crystal  space group  method  C44 [GPa]  isotropic Poisson ratio (VRH)  theoretical Vickers hardness (H$_v$, empirical model) [GPa]  longitudinal acoustic velocity (polycrystalline average) [km s⁻¹]  aggregate shear-wave velocity V$_S$ [km s⁻¹]  Θ$_D$ (elastic) [K]
GaAl$_4$N$_2$As$_3$  I$\bar{4}$m2, tetragonal  PET-OMat-S (machine-learned potential)  72.07  0.266  7.912  6.308  3.563  456.1